Simulation summary

beta-trisilicon tetranitride [P6_3/m], silicon-site phosphorus next to silicon-site phosphorus, charge 0, atom: P with 3 N at 1.72 to 1.77 Å, part of the defect by PBEsol ΔSCF on r2SCAN geometries (remark: such values missed their lab check, which had only other elements) → P 2p binding energy minus that of phosphorus substituting for silicon in charge state +1 -2.79 eV
4H-carborundum [P6_3mc], carbon-site phosphorus next to carbon-site nitrogen, 4H polytype, charge 0, on the C site with 4 Si at 1.89 Å and the C site with 4 Si at 1.88 to 1.90 Å, atom: P with 4 Si at 2.15 to 2.29 Å, part of the defect by r2SCAN ΔSCF (remark: such values missed their lab check, which had only other elements) → P 2p binding energy minus that of phosphorus substituting for silicon in charge state +1 -3.73 eV, initial-state term of ΔE_B(P 2p) (reference: P on the Si site, defect charge +1) -3.58 eV, P 2p XPS shift due to final-state effects (referenced to phosphorus substituting for silicon in the +1 charge state) -0.15 eV
cubic indium monophosphide [F-43m], phosphorus vacancy, charge +1, atom: P with 4 In at 2.52 to 2.59 Å, 4.2 Å from the defect by r2SCAN ΔSCF (remark: such values missed their lab check, which had only other elements; one k-point can split like atoms by about 0.3 eV) → P 2p core-level shift (CLS) referenced to the ideal bulk crystal 0.36 eV, initial-state contribution to the P 2p core-level shift relative to the perfect crystal 0.41 eV, final-state term of the P 2p CLS (referenced to the defect-free bulk) -0.05 eV
α-quartz silicon(IV) oxide [P3_221], oxygen vacancy next to silicon-site phosphorus, charge +1, atom: P with 3 O at 1.55 to 1.56 Å and 1 Si at 2.42 Å, part of the defect by HSE06 ΔSCF on r2SCAN geometries (remark: such values missed their lab check, which had only other elements) → P 2p binding energy minus that of phosphorus substituting for silicon in charge state +1 -1.25 eV